First-principles data

## HfZrO4 (Pc), Al on Zr's site next to F on O's site, polar orthorhombic phase, Hf and Zr in alternate (001) planes, charge -1, spin 1/2, on the O site with 1 Hf and 2 Zr at a mean 2.11 Å, about C1 symmetry, nucleus: Al with 5 O at 1.90 to 1.98 Å and 1 F at 1.93 Å, part of the defect, 3.95 Å from the atom with the most spin
DD-PBE0 on HSE06 geometries results
remark: the isotropic part lacks core polarization
²⁷Al Fermi contact coupling A_iso: -0.56 MHz
²⁷Al anisotropic hyperfine constant b (A∥ = a + 2b): -0.27 MHz

## reaction Hf(MeCp)(NH2)* + H* → Hf(NH2)* + MeCpH* on Hf/N-terminated HfN(100), MeCpH: 1-methylcyclopentadiene
RPBE//rev-vdW-DF2 results
remark: only an estimate, as no saddle converged
activation energy relative to the separately adsorbed reactants: 3.22 eV

## Al-N bond breaking by OH⁻(aq) in AlN modeled as an AlCl2(H2O)-NH2 cluster, extra explicit H2O: 3, etchant: 1 mol/L, reaction type: hydrolysis
LC-ωPBE-D3(BJ)/SMD//B3LYP-D4 results
remark: this method missed its lab check; the change with temperature is unreliable; the metal has fewer neighbors than in many solids, so may react far more easily than its film; the metal may hold too few waters; ωB97M-V's barriers on metals are below measured ones
log10 of the per-bond transition state theory rate in s⁻¹ at 80 °C in 1 M etchant: 8.1

## amorphous ternary oxide containing indium and zinc in a mole ratio of 5 to 1, O atom (neighbours Zn at 1.97 Å (which has 4 O), In at 2.07 Å (6 O), In at 2.14 Å (5 O); 2.97 Å from the defect) at interstitial H (charge -1; as H on metal; nearest metals In at 1.8 Å, In at 1.9 Å, In at 3.0 Å, In at 3.5 Å and Zn at 3.6 Å)
r2SCAN results
remark: such values missed their lab check; a learned potential made the glass; usually not the lowest form at this charge
¹⁷O C_Q: 2.85 MHz
EFG asymmetry parameter η: 0.15

## amorphous-phase Hf2Si2O5N2, reaction Si-O + NH3 → Si-NH2 + H-O of one molecule with one Si-O bond, at one representative 1.65 Å bond, attacked Si coordinated to 2 O and 2 N, leaving O coordinated to 1 Si and 2 Hf at 85° and 133° to that bond
rev-vdW-DF2 on r2SCAN+rVV10 geometries results
remark: the same calculation in r2SCAN+rVV10 missed its lab check on reaction energies; a learned potential made the glass; other bonds change too; the search is unsure in glasses with a metal; includes a lasting rearrangement of the glass
energy change on reaction, starting from the free gas and the gas-free glass (negative when favoured): 1.65 eV

## anatase-phase TiO2 (space group I41/amd) with 6.25% of the Ti atoms replaced by Sn (1.8×10²¹ cm⁻³), non-SOC calculation, ordered array of neutral impurities, host at its undoped r2SCAN lattice constants
HSE06 on r2SCAN geometries results
remark: not checked against measurements
valence-band shift ΔEv relative to the undoped crystal, aligned at the host cores: -0.030 eV
spectral weight retained by the valence band edge: 99 %
Sn character of the VBM: 0.1 %
CBM energy of the doped crystal relative to the pristine CBM, after alignment at the host cores: 0.065 eV
band-unfolding weight of the CBM state: 85 %
Sn character of the CBM: 0.1 %

## breaking of the Si-O bond in a cluster model of SiO2, Si(OH)3-OSi(OH)3, on reaction with H3PO4 in the aqueous phase, with 6 extra explicit water molecules and 1 M etchant, via an associative route
LC-ωPBE-D3(BJ)/SMD//B3LYP-D4 results
remark: this method missed its lab check; the change with temperature is unreliable
log10 of the per-bond transition state theory rate in s⁻¹ at 80 °C in 1 M etchant: 1.3
log10 of the per-bond transition state theory rate in s⁻¹ at 160 °C in 1 M etchant: 1.1

## inward diffusion of N at the Si/Ti-terminated Ti5Si3(0001) surface, the most weakly bound atom of an adsorbed layer of 10.4 N atoms/nm² (5 per cell), with the others left on the surface, from its most stable site on the surface to that up to 2.15 Å deep
r2SCAN+rVV10 on rescaled rev-vdW-DF2 geometries results
remark: not checked against measurements; the slab may have a lower magnetic state; metastable, as a structure with one of the layer's atoms under the surface lies lower; the highest saddle may be that of a move along the surface; not the effective barrier, as the route passes a lower minimum that would trap the atom
energy of the saddle point relative to the starting site, without zero-point energy: 0.02 eV

## cubic zinc(II) sulfide, vacancy–hydrogen complex (Va_S–H_i), charge +1, C2v symmetry, local vibrational mode: the 2nd highest of 3, a bend or wag of H across its bonds to Zn and Zn
r2SCAN results
deuterium isotopic shift Δν in the harmonic approximation (D substituted for the defect H): -228.1 cm-1
harmonic H/D frequency ratio with the defect's H replaced by D: 1.403

## the gas-phase abstraction SnCl2 + GeH3 → SnCl + GeH3Cl
CCSD(T)//ωB97X-D3(BJ) results
remark: the same calculation in ωB97M-V missed its lab check on activation energies; its basis overbinds saddles with such heavy atoms, so the barrier is probably too low
H(TS) − H(separated reactants) at 298 K on the doublet (S = 1/2) surface: -5.4 kJ/mol

## hafnium dioxide (HfO2) (Pca21, orthorhombic), fluorine–titanium complex (F_O–Ti_Hf), charge -1, spin 1, on the O site with 3 Hf at a mean 2.10 Å, about C1 symmetry, nucleus: O with 3 Hf at 2.10 to 2.16 Å and 1 Ti at 2.19 Å, 2.19 Å from the atom with the most spin
r2SCAN on HSE06 geometries results
remark: the electron may be partly the host's own; in a test radical the isotropic part was over 25% off the all-electron value
¹⁷O hyperfine coupling (Axx + Ayy + Azz)/3: -0.75 MHz
uniaxial hyperfine constant b of the oxygen-17 nucleus (A∥ = a + 2b): -1.18 MHz

## interstitial In near the a-Al2O3/a-InGa3Zn2O8 interface, 4.9 Å deep in the amorphous Al2O3 measured from interface #2, number of O bonds 5 for charge +3 e and 2 for charge +1 e
HSE06 results
remark: one site in one model; shallow levels aren't counted; includes a wider rearrangement of the stack; the defect moves or rebonds away from this site
q for E_VBM ≤ EF ≤ E_CBM in a-InGa3Zn2O8: 3 e

## oxygen vacancy in amorphous indium–tin oxide (In:Sn atomic ratio 1:1), mean value over the sites
HSE06 results
remark: a learned potential made the glass; probably too shallow; leaves out levels buried in the valence band, so may be too shallow; some of its traps are shallow in r2SCAN, and may ionise in a larger cell
occupied defect Kohn–Sham eigenvalue relative to the CBM, charge 0: -0.97 eV

## Sn–N bond breaking by HF2⁻(aq) in the Sn(OH)3-NHSn(OH)3 cluster model of an oxidized Sn nitride surface, 3 additional explicit water molecules, 1 M etchant, pathway in which the metal first binds the incoming group
ωB97M-V/SMD//B3LYP-D4 results
remark: this method missed its lab check; the change with temperature is unreliable; the metal has fewer neighbors than in many solids, so may react far more easily than its film; the metal may hold too few waters; ωB97M-V's barriers on metals are below measured ones; forms with a further bridge, which can be much lower, were left out
Gibbs free energy barrier at 80 °C (largest rise from the reactants or any preceding minimum): 71.0 kJ/mol
log10 of the per-bond transition state theory rate in s⁻¹ at 80 °C in 1 M etchant: 2.4

## Co-substituted Ru(10-11) (one host atom replaced in the top layer)
BEEF-vdW on rescaled rev-vdW-DF2 geometries results
remark: the same calculation in rev-vdW-DF2 missed its lab check on pure metals; reference state: a lower magnetic state may have been missed
segregation energy relative to the equivalent site 4.4 Å below the surface (negative if this site is favored): -0.35 eV

## theta-aluminium oxide, vacancy-assisted diffusion of substitutional iron on aluminum sites, path: the lowest for long-range travel along one line, charge -3
HSE06 results
remark: a rival form or path lies close; not checked against measurements
migration volume ΔVm = ∂Em/∂P: -2.3 Å^3

## cyclo[CH2CH2CH2CH2CH2]_ads → cyclo[CH2CH2CH2CH2CH]_ads + H_ads at the platinum (111) surface
rev-vdW-DF2 results
C-H bond length in the transition state (breaking bond): 1.56 Å
imaginary frequency of the transition state (magnitude, rigid slab): 886 cm-1
net QTAIM charge on the adsorbate in the transition state: 0.21 e
ZPE correction to the forward barrier: -0.09 eV

## Al7BN8 (Cm, monoclinic), substitutional iron impurity at the boron site, ordered alloy
r2SCAN results
net atomic charge of Fe from Bader analysis, defect charge state +2: 1.57 e
net atomic charge of Fe from Bader analysis, defect charge state +1: 1.56 e
net atomic charge of Fe from Bader analysis, defect charge state 0: 1.53 e
net atomic charge of Fe from Bader analysis, defect charge state -1: 1.19 e

## gas-phase dissociative ionization e⁻ + Ge(Me-amd)2 → Ge(Me-amd) + Me-amd⁺ (rearranged) + 2 e⁻, Me-amd: N,N'-dimethylacetamidinato
ωB97M-V//ωB97X-D3(BJ) results
remark: not checked against measurements
minimum energy thermochemically required for the reaction at 0 K: 11.25 eV

## SF6 on the GaN(0001) surface with 3/4 ML NH2 and 1/4 ML NH3 on the top Ga atoms, molecular adsorption, coverage 0.95 nm⁻²
ωB97M-V//r2SCAN+rVV10 results
remark: not checked against measurements; the slab has an unscreened polarization field
E_ads (negative for stable adsorption): -0.24 eV

## Mo(110), with half a layer of O in threefold hollows (2×1), C atom (bonded to 3 H and C; C-C 1.51 Å) of intact adsorbed Hf(NEtMe)4, coverage 0.55 per nm²
r2SCAN on r2SCAN+rVV10 geometries results
remark: at best metastable, as a reacted form is lower
Bader atomic charge q(C) in the electronic ground state: 0.00 e
Q_Bader of C (final state, incl. core-hole charge): -1.14 e
number of electrons gained by the adsorbate on core-hole formation from Bader analysis, which overestimates the charge transfer: 0.44

## dimerized Si0.5Ge0.5(100) (2×1) precovered with one H per dimer atom and loaded with an additional 4.9 HCl per nm², recoil ejection of H from the surface, H atom 1.98 Å below the topmost atom, with 1 H-Ge bond to the surface, 3.443 eV recoil along the outward surface normal, 1.22 nm² cell, 0 K, single trajectory
r2SCAN molecular dynamics results
kinetic energy of H along the surface normal at t = 41.34 fs: 0.17 eV

## bilayer of WSSe (S-W-Se from the bottom) over WSSe (Se-W-S from the bottom) along the sliding path from AbA BcB to AbA CaC, biaxially strained by -2%, stacking written from the bottom layer up, anion sites capitalized
optB86b-vdW results
remark: not checked against measurements
strained lattice constant a (fixed at the isolated layer's value at this strain): 3.167 Å
change in the potential step ΔV = V(vacuum above) − V(vacuum below): 125.5 mV
switchable 2D sheet polarization (half the size of the change in dipole per area normal to the plane): 0.556 pC/m
monolayer C11^2D: 161.3 N/m
monolayer C12^2D: 30.4 N/m

## oxygen vacancy in amorphous indium–niobium oxide (In:Nb atomic ratio 5:1), mean value over the sites
HISS results
remark: a learned potential made the glass; not checked against measurements; single trapped electrons weren't searched, and may be lower in hybrids; some of its traps are shallow in r2SCAN, and may ionise in a larger cell; at some sites another trap is over 1 eV lower
E_CBM - E(+2/0): -0.01 eV
depth of the ε(+2/0) transition level below the CBM, after any downhill hop at each charge: -0.06 eV